Calculated properties

Zn2SnGeO6 (R3), ε_biax = -2% in the (0001) plane by HSE06@PBE -> calculated lowest direct bandgap 3.709 eV
TiNbCN (P4/mmm) by PET-OMat-S (machine-learned potential) -> lowest zone-center optical phonon frequency (negative if imaginary) 231.5 1/cm